FeRuAlP (space group No. 25), 2/2 superlattice by GGA-PBEsol => average nearest-neighbor distance around Al (CN = 8) 2.532 Å
AlGa (space group No. 38), 3/3 superlattice by r2SCAN meta-GGA => average nearest-neighbor distance around Al (CN = 8) 2.765 Å